monoclinic hafnia, Mo interstitial, net spin 0 μB at charge 0 and 1 μB at charge -1, in a metastable form at charge 0 by r²SCAN (remark: a lower electronic state was found; the host also self-traps holes; such values missed their lab check) -> free-to-bound emission linewidth at 0 K (hole capture in charge state -1) 0.39 eV
4H-silicon carbide (P63mc, no. 186), Re dopant on a Si site, on the quasi-cubic site of Si, net spin 2 μB at charge +1 and 1 μB at charge 0 by r²SCAN (remark: such values missed their lab check) -> emission linewidth at 0 K for electron capture by the +1 charge state 0.28 eV, free-to-bound emission linewidth at 0 K (hole capture in charge state 0) 0.30 eV
beta-silicon nitride, C interstitial, net spin 1 μB at charge -1 and 0 μB at charge -2, in a metastable form at charge -1 by r²SCAN (remark: such values missed their lab check) -> emission linewidth at 0 K for electron capture by the -1 charge state 0.42 eV, free-to-bound emission linewidth at 0 K (hole capture in charge state -2) 0.57 eV
hexagonal gallium nitride, vacancy–Sn defect pair (V(Ga)–Sn(Ga)), net spin 1 μB at charge -1 and 0 μB at charge -2 by r²SCAN (remark: such values missed their lab check) -> free-to-bound emission linewidth at 0 K (hole capture in charge state -2) 0.31 eV
diamond cubic silicon, H–Fe defect pair (H(i)–Fe(i)), net spin 3 μB at charge +2 and 2 μB at charge +1, in a metastable form at charge +2 by HSE06 (remark: such values missed their lab check) -> emission linewidth at 0 K for electron capture by the +2 charge state 0.15 eV
quartz (silica) (P3221, no. 154), Cd dopant on a Si site, net spin 1 μB at charge +1 and 0 μB at charge 0 by DD-r2SCAN (remark: it has rearranged away from the named sites; the same atoms are lower as another defect; such values missed their lab check) -> emission linewidth at 0 K for electron capture by the +1 charge state 0.63 eV, free-to-bound emission linewidth at 0 K (hole capture in charge state 0) 0.62 eV